When H interstitial near the Ge(001) interface with GeO2 (2.4 Å from interface 1 in a-GeO2, bonded to 1 O for q = +1 and to 1 O for q = -1) is calculated with TASK (remark: one site in one model; one charge is only metastable; the H stays a proton, with its electrons on the stack's own atoms; the same calculation in HSE06 missed its lab check), the transition level above valence band of Ge (0/-1) is -0.08 eV.